{"formula": "calcium yttrium hydride CaYH4", "sg": "P4/mmm, #123", "xc": "phonons alone in r²SCAN, at 300 K", "electronic mean free path ℓ at T = 300 K calculated with r²SCAN [nm]": 6.8}
{"formula": "La3P2I", "sg": "Immm, #71", "xc": "phonons alone in r²SCAN, at 300 K", "electronic mean free path ℓ at T = 300 K calculated with r²SCAN [nm]": 7.7}
{"formula": "BaAuGe", "sg": "P-6m2", "xc": "phonons alone in r²SCAN, at 300 K", "electronic mean free path ℓ at T = 300 K calculated with r²SCAN [nm]": 2.9}
{"formula": "inverse perovskite Lu3InN", "xc": "phonons alone in r²SCAN, at 300 K", "electronic mean free path ℓ at T = 300 K calculated with r²SCAN [nm]": 9.9}
{"formula": "lithium rhodium arsenide LiRh2As", "sg": "Fm-3m, #225", "xc": "phonons alone in r²SCAN, at 300 K", "electronic mean free path ℓ at T = 300 K calculated with r²SCAN [nm]": 16.2}
{"formula": "Pt2CuIn", "sg": "I4/mmm", "xc": "phonons alone in r²SCAN, at 300 K", "electronic mean free path ℓ at T = 300 K calculated with r²SCAN [nm]": 30.3}
{"formula": "lithium rhodium hydride Li4RhH4", "sg": "I4/m, #87", "xc": "phonons alone in r²SCAN, at 300 K", "electronic mean free path ℓ at T = 300 K calculated with r²SCAN [nm]": 14.1}
{"formula": "palladium silver phosphide Pd5AgP", "sg": "P4/mmm, #123", "xc": "phonons alone in r²SCAN, at 300 K", "electronic mean free path ℓ at T = 300 K calculated with r²SCAN [nm]": 14.5}
{"formula": "MgNb2B6", "sg": "P6/mmm", "xc": "phonons alone in r²SCAN, at 300 K", "electronic mean free path ℓ at T = 300 K calculated with r²SCAN [nm]": 7.2}
{"formula": "lithium palladium hydride Li2PdH2", "sg": "I4/mmm, #139", "xc": "phonons alone in r²SCAN, at 300 K", "electronic mean free path ℓ at T = 300 K calculated with r²SCAN [nm]": 38.5}
{"formula": "SrPdSb", "sg": "P63/mmc", "xc": "phonons alone in r²SCAN, at 300 K", "electronic mean free path ℓ at T = 300 K calculated with r²SCAN [nm]": 5.7}
{"formula": "intermetallic IrSn2", "sg": "Fm-3m, #225", "xc": "phonons alone in r²SCAN, at 300 K", "electronic mean free path ℓ at T = 300 K calculated with r²SCAN [nm]": 8.5}